DFT results

formula  symmetry  case  method  remark  result
ZnInGaO₄  #160  B_{Ga}, ordered host, 1×10²⁰ defects per cm³ in charge state 0  PBEsol (partly with r2SCAN force constants) + T-matrix and Boltzmann transport  the same calculation in r2SCAN missed its lab check; the real, disordered material conducts heat much less well  average rate of phonon scattering by defects at 1.5 THz 2.6 ns⁻¹
4H-SiC  P63mc  interstitial Zn, 4H polytype, neutral, 1e20 defects/cm³  r2SCAN + T-matrix and Boltzmann transport  this method missed its lab check  average rate of phonon scattering by defects at 2 THz 1.0 ns⁻¹; average rate of phonon scattering by defects at 3 THz 130 ns⁻¹; average rate of phonon scattering by defects at 4 THz 140 ns⁻¹; average rate of phonon scattering by defects at 6 THz 140 ns⁻¹; average rate of phonon scattering by defects at 8 THz 120 ns⁻¹; average rate of phonon scattering by defects at 12 THz 100 ns⁻¹
α-Ga2O3  R-3c  interstitial Ni, charge +2, 2 unpaired electrons, no free-carrier scattering, 1e20 defects/cm³  PBEsol (partly with r2SCAN force constants) + T-matrix and Boltzmann transport  the same calculation in r2SCAN missed its lab check on dopants that give free carriers; the defect's scattering is probably a little low; leaves out scattering by the defect's spin or reorientation  average rate of phonon scattering by defects at 1.5 THz 5.6 ns⁻¹; average rate of phonon scattering by defects at 2 THz 20 ns⁻¹; average rate of phonon scattering by defects at 3 THz 150 ns⁻¹; average rate of phonon scattering by defects at 4 THz 130 ns⁻¹; average rate of phonon scattering by defects at 6 THz 140 ns⁻¹; average rate of phonon scattering by defects at 8 THz 170 ns⁻¹
alpha-GaN  -  Co_{Ga}, q = +2, defect density 1×10²⁰ cm⁻³, without phonon-carrier scattering  PBEsol (partly with r2SCAN force constants) + T-matrix and Boltzmann transport  the same calculation in r2SCAN missed its lab check on dopants that give free carriers; the defect's scattering is probably a little low; the change in the bonds probably reaches beyond the atoms calculated; from a small supercell, whose images affect the defect strongly  average rate of phonon scattering by defects at 1 THz 0.010 ns⁻¹; average rate of phonon scattering by defects at 1.5 THz 0.070 ns⁻¹; average rate of phonon scattering by defects at 2 THz 0.29 ns⁻¹; average rate of phonon scattering by defects at 3 THz 2.5 ns⁻¹; average rate of phonon scattering by defects at 4 THz 15 ns⁻¹; average rate of phonon scattering by defects at 6 THz 53 ns⁻¹
ZnTe  F-43m  Sn on Zn's site, neutral, Sn relaxed off the site, like an interstitial beside a vacancy, 1e20 defects/cm³  HSE06 (partly with r2SCAN force constants) + T-matrix and Boltzmann transport  the same calculation in r2SCAN missed its lab check  average rate of phonon scattering by defects at 0.5 THz 0.43 ns⁻¹; average rate of phonon scattering by defects at 1 THz 21 ns⁻¹; average rate of phonon scattering by defects at 1.5 THz 80 ns⁻¹; average rate of phonon scattering by defects at 2 THz 72 ns⁻¹
monoclinic HfO2  P21/c  interstitial Cu, charge +1, no free-carrier scattering, 1e20 defects/cm³  HSE06 (partly with r2SCAN force constants) + T-matrix and Boltzmann transport  the same calculation in r2SCAN missed its lab check on dopants that give free carriers; the defect's scattering is probably a little low; the host's anharmonic force constants fit less well than usual; rough, as an atom is too loosely held to be harmonic  average rate of phonon scattering by defects at 1.5 THz 8.0 ns⁻¹; average rate of phonon scattering by defects at 2 THz 6.9 ns⁻¹; average rate of phonon scattering by defects at 3 THz 40 ns⁻¹; average rate of phonon scattering by defects at 4 THz 51 ns⁻¹; average rate of phonon scattering by defects at 6 THz 78 ns⁻¹; average rate of phonon scattering by defects at 8 THz 65 ns⁻¹
zinc-blende ZnSe  F-43m  As on Se's site, charge -1, no free-carrier scattering, 1e20 defects/cm³  HSE06 (partly with r2SCAN force constants) + T-matrix and Boltzmann transport  the same calculation in r2SCAN missed its lab check on dopants that give free carriers; the defect's scattering is probably a little low; the change in the bonds probably reaches beyond the atoms calculated  average rate of phonon scattering by defects at 0.5 THz 0.0016 ns⁻¹; average rate of phonon scattering by defects at 1 THz 0.063 ns⁻¹; average rate of phonon scattering by defects at 1.5 THz 1.4 ns⁻¹; average rate of phonon scattering by defects at 2 THz 16 ns⁻¹; average rate of phonon scattering by defects at 3 THz 15 ns⁻¹